Calculated properties

At the DFT (r2SCAN) level, CoYSi (Pnma) shows a mass per unit volume of 5.80 g/cc, an E_hull (compound itself excluded from the hull) of 51 meV atom⁻¹, a cohesive energy of the solid of 5.17 eV/atom and a density of states at the Fermi level of 0.70 per eV per atom.
According to r2SCAN+rVV10 with HSE06 band edges, cubic SrF2(111) on top of cubic GaAs(111)A, coincidence cell 3 has a hole barrier from SrF2 into GaAs of -6.20 eV and an electron barrier from GaAs into SrF2 of 1.57 eV.
At the r2SCAN+rVV10 with HSE06 band edges level, TiO2(100) [P42/mnm] on top of hexagonal GaS(0001) shows a hole barrier from TiO2 into GaS of -2.05 eV and an electron barrier from GaS into TiO2 of -0.955 eV.
At the a dielectric-dependent hybrid + SOC level, the BaTiO3–K0.5Ag0.5TaO3 heterointerface (substrate: SrTiO3(001)) (remark: this method failed a lab check: barrier for electrons) shows an electron barrier from BaTiO3 into K0.5Ag0.5TaO3 of 0.231 eV.
At the hybrid DFT (HSE06) level, GaBiGe7O18 (P-421m) shows a computed Eg^dir of 0.56 eV and a computed band gap including spin-orbit coupling of 0.61 eV.
According to r2SCAN+rVV10 with HSE06 band edges, matlockite-type PbBrF(001) on top of zinc-blende ZnTe(100), coincidence cell 2 has a hole barrier from PbBrF into ZnTe of -2.43 eV and an electron barrier from ZnTe into PbBrF of -1.20 eV.
According to r2SCAN+rVV10, TiO2(101) [I41/amd] with a cubic RuAl(110) overlayer (remark: this method failed a lab check: work of separation) has a work of separation of 1.39 J m-2.
According to r2SCAN with hybrid band edges, a-Si0.9Sr0.1O1.9 deposited on GaN (remark: a learned potential made the glass; this method failed a lab check: barrier for electrons) has a conduction band offset (Si0.9Sr0.1O1.9 relative to GaN) of 4.00 eV.
At the r2SCAN+rVV10 level, F-43m AlP(100) on P63mc ZnO(11-20) shows a work of separation of 2.88 J m-2, a shortest nearest-neighbor distance across the interface of 1.79 angstrom and an interface dipole potential step ΔV of 1.72 eV.
According to HSE06 with r2SCAN's spin-orbit shift, a GaS/BiTeBr van der Waals heterostructure has a computed Eg(GaS) of 3.30 eV.
According to r2SCAN+rVV10, P-3m1 MgBr2(0001) on P-3m1 BaMg2Sb2(0001) has a work of separation of 0.200 J m-2, a shortest nearest-neighbor distance across the interface of 3.25 angstrom and an interface dipole potential step ΔV of -0.492 eV.
At the DFT (r2SCAN) level, Bi2Ca4O9 (P63/m) shows a net magnetic moment μ of 0.00 Bohr magnetons per atom.